According to r²SCAN, TiVCr [No. 74] has a states at the Fermi level of 1.34 per eV per atom. At the r²SCAN level, Sc2Rh2O7 [No. 227] shows a states at the Fermi level of 0.25 per eV per atom. According to r²SCAN, ErPdGa2 [Cmcm] has a states at the Fermi level of 0.36 per eV per atom. At the r²SCAN level, La2Rh4Ge3As [No. 115] shows a states at the Fermi level of 0.47 per eV per atom.